Sc5Ge3 (P63/mcm): theory against experiment

Lattice constant a
- calculated, GGA-PBE: 7.967 Å
- calculated, revTPSS: 7.906 Å
- calculated, PBE0: 7.928 Å
- calculated, HSE: 7.928 Å
- calculated, GGA-PBEsol: 7.876 Å
- calculated, vdW-DF2: 8.075 Å
- calculated, SCAN: 7.914 Å
- calculated, HSEsol: 7.868 Å
- calculated, vdW-DF-cx: 7.885 Å
- calculated, LDA: 7.795 Å
- calculated, PBE+D3: 7.875 Å
- calculated, r2SCAN+D3: 7.896 Å
- calculated, r²SCAN: 7.937 Å
- calculated, revPBE+D3: 7.844 Å
- experiment: 7.94 Å (hexagonal)
- experiment: 7.939 Å (Mn5Si3 type, x-ray diffraction)

Lattice constant c
- calculated, vdW-DF2: 6.026 Å
- calculated, optB86b-vdW: 5.848 Å
- calculated, PBE0: 5.885 Å
- calculated, r2SCANh: 5.895 Å
- calculated, LDA: 5.751 Å
- calculated, PBE+D3: 5.802 Å
- calculated, GGA-PBEsol: 5.82 Å
- calculated, rev-vdW-DF2: 5.857 Å
- calculated, HSE: 5.896 Å
- calculated, AM05: 5.816 Å
- calculated, r²SCAN: 5.902 Å
- calculated, B3LYP: 5.967 Å
- calculated, HSE06+D3: 5.763 Å
- calculated, GGA-PBE: 5.905 Å
- experiment: 5.88 Å (hexagonal)